First-principles data

hydroxylated wurtzite ZnO(0001) surface with 5.6 OH per nm² in bridge sites, C atom (in CH4GaO; bonded to 3 H and Ga) of the adsorbed product of the step O-GaMe2* + H2O → O-GaMe(OH)* + CH4 (earlier: GaMe3 binds at O-H and loses Me as CH4), adsorbed at a surface density of 0.92 × 10¹⁴ per cm² by PBEsol ΔSCF on r2SCAN+rVV10 geometries (remark: its lab check passed, but had no case like this; the slab has an unscreened polarization field; the slab's own field lowers the top's lines by roughly 0.2 eV against the substrate's; the product may have lower forms) => core-level C 1s binding energy (from the vacuum level of the adsorbate-free surface, calibrated to one measured line) 287.62 eV
AlN(0001), with three F for every four top Al atoms, C atom (bonded to H and 2 C; C-C 1.41 Å; one of 4 alike) of intact adsorbed aniline, coverage 1.00 per nm² by HSE06 ΔSCF on r2SCAN+rVV10 geometries (remark: its lab check passed, but had no case like this; the slab has an unscreened polarization field; the slab's own field lowers the top's lines by roughly 0.55 eV against the substrate's; a bond of the surface opens) => core-level C 1s binding energy (from the vacuum level of the adsorbate-free surface, calibrated to one measured line) 291.32 eV
hydroxylated alpha-phase Al2O3 (0001) with 15.3 × 10¹⁴ bridging OH groups per cm², C atom (in a molecule with no bond to the surface; bonded to N and 3 C; one of 2 alike) of intact adsorbed W(NtBu)2(NMe2)2, adsorbed at a surface density of 0.73 × 10¹⁴ per cm² by HSE06 ΔSCF on r2SCAN+rVV10 geometries (remark: its lab check passed, but had no case like this) => core-level C 1s binding energy (from the vacuum level of the adsorbate-free surface, calibrated to one measured line) 290.44 eV
(111)-oriented TiN with O on every N site of the next growth layer and H attached to one of every three such O atoms, C atom (in C2H5Zn; bonded to 2 H, C and Zn) of the adsorbed product of the step O-H* + ZnEt2 → O-ZnEt* + C2H6, adsorbed at a surface density of 1.08 × 10¹⁴ per cm² by RPBE ΔSCF on r2SCAN+rVV10 geometries (remark: its lab check passed, but had no case like this; an idealized termination; the product may have lower forms; the hole is probably overscreened in this small cell) => core-level C 1s binding energy (from the Fermi level, calibrated to one measured line) 284.63 eV
OH-terminated m-HfO2(001) (7.6 bridging OH nm⁻²), C atom (bonded to 2 H, C and S) of intact adsorbed EtSH, adsorbed at a surface density of 0.95 × 10¹⁴ per cm² by HSE06 ΔSCF on r2SCAN+rVV10 geometries (remark: its lab check passed, but had no case like this) => core-level C 1s binding energy (from the vacuum level of the adsorbate-free surface, calibrated to one measured line) 290.96 eV
OH-terminated m-ZrO2(-111) (4.5 bridging OH nm⁻²), C atom (bonded to N and 3 C; one of 2 alike) of intact adsorbed SiH2(NHtBu)2, adsorbed at a surface density of 0.75 × 10¹⁴ per cm² by r2SCAN ΔSCF on r2SCAN+rVV10 geometries (remark: its lab check passed, but had no case like this; a bond of the surface opens) => core-level C 1s binding energy (from the vacuum level of the adsorbate-free surface, calibrated to one measured line) 290.62 eV
W(110) (clean surface), C atom (bonded to 2 O and C, and to W of the surface) of intact adsorbed CF3COOH, adsorbed at a surface density of 0.88 × 10¹⁴ per cm² by r2SCAN ΔSCF on r2SCAN+rVV10 geometries (remark: its lab check passed, but had no case like this) => core-level C 1s binding energy (from the Fermi level, calibrated to one measured line) 286.84 eV
low-cristobalite SiO2 (101) facet terminated by single silanols at 4.9/nm², C atom (in C5H5Ni; bonded to H, 2 C and Ni; one of 5 alike) of the adsorbed product of the step O-H* + NiCp2 → O-Ni(C5H5)* + CpH, adsorbed at a surface density of 0.61 × 10¹⁴ per cm² by PBEsol ΔSCF on r2SCAN+rVV10 geometries (remark: its lab check passed, but had no case like this; the product may have lower forms) => core-level C 1s binding energy (from the vacuum level of the adsorbate-free surface, calibrated to one measured line) 290.74 eV
β-Si3N4 (0001) facet functionalized with NH2 at 6.0/nm² and NH at 6.0/nm², C atom (in C4H12N2Si; bonded to 3 H and N; one of 3 alike) of the adsorbed product of the step N-SiH(NMe2)2* + H → N-SiH(NMe2)(NMeCH2)* + H2 (earlier: SiH(NMe2)3 binds at N-H and loses NMe2 as HNMe2), adsorbed at a surface density of 0.67 × 10¹⁴ per cm² by HSE06 ΔSCF on r2SCAN+rVV10 geometries (remark: its lab check passed, but had no case like this; the product may have lower forms) => core-level C 1s binding energy (from the vacuum level of the adsorbate-free surface, calibrated to one measured line) 290.13 eV
hydroxylated anatase TiO2(001), with 4.7 terminal OH per nm², C atom (in CH3O3S; bonded to 3 H and S) of the adsorbed product of the step OH* + MeSO3H → O3SMe* + H2O, coverage 0.78 per nm² by r2SCAN ΔSCF on r2SCAN+rVV10 geometries (remark: its lab check passed, but had no case like this; the real surface's full reconstruction is left out; the product may have lower forms) => core-level C 1s binding energy (from the vacuum level of the adsorbate-free surface, calibrated to one measured line) 291.16 eV
unpassivated germanium (100) in the p(2×2) tilted-dimer structure, C atom (bonded to H, 2 C and Hf; one of 5 alike) of intact adsorbed HfCp(NMe2)3, adsorbed at a surface density of 0.78 × 10¹⁴ per cm² by HSE06 ΔSCF on r2SCAN+rVV10 geometries (remark: its lab check passed, but had no case like this; partly dissociated, with a bond stretched by over 18%; less sure, as electrons probably drifted into a level that the hole pulls down) => core-level C 1s binding energy (from the vacuum level of the adsorbate-free surface, calibrated to one measured line) 290.21 eV
Ta(110) (clean surface), C atom (in C2H5Al; bonded to 3 H and Al) of reacted AlMe3 (split into C2H5Al (on Ta), H (on Ta) and CH3 (on Ta)), adsorbed at a surface density of 0.81 × 10¹⁴ per cm² by PBEsol ΔSCF on r2SCAN+rVV10 geometries (remark: its lab check passed, but had no case like this; other products may be lower; a charge-transfer final state, so the main line may lie higher) => core-level C 1s binding energy (from the Fermi level, calibrated to one measured line) 283.64 eV
Cu(111) (clean surface), C atom (bonded to 3 H and Cl) of intact adsorbed CH3Cl, adsorbed at a surface density of 1.14 × 10¹⁴ per cm² by PBEsol ΔSCF on r2SCAN+rVV10 geometries => core-level C 1s binding energy (from the Fermi level, calibrated to one measured line) 285.66 eV
clean, dimerized Si0.5Ge0.5(100) with p(2x2) dimer buckling, C atom (in CO; bonded to O, and to Si of the surface) of reacted Mo(CO)6 (split into C5MoO5 (on Ge and Si) and CO (on Si)), adsorbed at a surface density of 0.82 × 10¹⁴ per cm² by PBEsol ΔSCF on r2SCAN+rVV10 geometries (remark: its lab check passed, but had no case like this; one random arrangement of the alloy; other products may be lower; less sure, as electrons probably drifted into a level that the hole pulls down) => core-level C 1s binding energy (from the vacuum level of the adsorbate-free surface, calibrated to one measured line) 291.41 eV
Pt(111) (clean surface), C atom (in C9H15Pt; bonded to H, 2 C and Pt, and to Pt of the surface; one of 2 alike) of the adsorbed product of the step Pt(MeCp)Me3 → C9H15Pt* + H* (Pt(MeCp)Me3 dissociates at a C-H bond of the ring's methyl), adsorbed at a surface density of 0.94 × 10¹⁴ per cm² by r2SCAN ΔSCF on r2SCAN+rVV10 geometries (remark: its lab check passed, but had no case like this; the program warned about the relaxation's electronic state; the product may have lower forms) => core-level C 1s binding energy (from the Fermi level, calibrated to one measured line) 284.47 eV
Co(0001) (clean surface), C atom (in CH3Al; bonded to 3 H and Al) of reacted AlHMe2 (split into CH3Al (on Co), H (on Co) and CH3 (on Co)), adsorbed at a surface density of 1.19 × 10¹⁴ per cm² by r2SCAN ΔSCF on r2SCAN+rVV10 geometries (remark: its lab check passed, but had no case like this; other products may be lower; the hole is probably overscreened in this small cell) => core-level C 1s binding energy (from the Fermi level, calibrated to one measured line) 283.67 eV
Ru(0001) (clean surface), C atom (bonded to H, 2 C and Hf; one of 5 alike) of intact adsorbed HfCp2Cl2, adsorbed at a surface density of 0.99 × 10¹⁴ per cm² by r2SCAN ΔSCF on r2SCAN+rVV10 geometries (remark: its lab check passed, but had no case like this; partly dissociated, with a bond stretched by over 18%) => core-level C 1s binding energy (from the Fermi level, calibrated to one measured line) 284.45 eV
pristine (010) facet of Pnma NiSi (smallest lattice constant b), C atom (in C4H9S; bonded to 2 H and 2 C; one of 2 alike) of reacted BuSH (split into C4H9S (on Si) and H (on Si)), adsorbed at a surface density of 0.89 × 10¹⁴ per cm² by r2SCAN ΔSCF on r2SCAN+rVV10 geometries (remark: its lab check passed, but had no case like this; the thin slab distorts; the surface is metastable, as it has a lower form; other products may be lower; the hole is probably overscreened in this small cell) => core-level C 1s binding energy (from the Fermi level, calibrated to one measured line) 284.99 eV
unpassivated silicon (100) in the p(2×2) tilted-dimer structure, C atom (bonded to H and 2 C, and to Si of the surface; one of 2 alike) of intact adsorbed phenol, adsorbed at a surface density of 0.85 × 10¹⁴ per cm² by r2SCAN ΔSCF on r2SCAN+rVV10 geometries => core-level C 1s binding energy (from the vacuum level of the adsorbate-free surface, calibrated to one measured line) 289.38 eV
surface-fluorinated bixbyite In2O3(111) (3.4 F_br/nm²), C atom (in C5H7O2; bonded to O and 2 C; one of 2 alike) of reacted acetylacetone (enol) (split into C5H7O2 (on In) and H (on O)), adsorbed at a surface density of 0.56 × 10¹⁴ per cm² by r2SCAN ΔSCF on r2SCAN+rVV10 geometries (remark: its lab check passed, but had no case like this; other products may be lower) => core-level C 1s binding energy (from the vacuum level of the adsorbate-free surface, calibrated to one measured line) 292.31 eV
hydroxylated β-Ga2O3(010) at a terminal OH coverage of 5.8 nm⁻² and a bridging OH coverage of 5.8 nm⁻², C atom (in C4H10Ga; bonded to 3 H and C; C-C 1.53 Å) of the adsorbed product of the step O-H* + GaEt3 → O-GaEt2* + C2H6, adsorbed at a surface density of 0.73 × 10¹⁴ per cm² by r2SCAN ΔSCF on r2SCAN+rVV10 geometries (remark: its lab check passed, but had no case like this; the product may have lower forms) => core-level C 1s binding energy (from the vacuum level of the adsorbate-free surface, calibrated to one measured line) 289.88 eV
bare (10-10) face of GaN, C atom (in C8H13Pt; bonded to 3 H and C) of reacted Pt(MeCp)Me3 (split into C8H13Pt (on Ga and N) and CH3 (on Ga)), adsorbed at a surface density of 1.01 × 10¹⁴ per cm² by HSE06 ΔSCF on r2SCAN+rVV10 geometries (remark: its lab check passed, but had no case like this; other products may be lower) => core-level C 1s binding energy (from the vacuum level of the adsorbate-free surface, calibrated to one measured line) 290.25 eV
bare Mo(110), C atom (bonded to 3 H and C; one of 6 alike) of intact adsorbed Mo(NtBu)2(NMe2)2, coverage 0.65 per nm² by PBEsol ΔSCF on r2SCAN+rVV10 geometries (remark: its lab check passed, but had no case like this; at best metastable, as a reacted form is lower) => core-level C 1s binding energy (from the Fermi level, calibrated to one measured line) 284.64 eV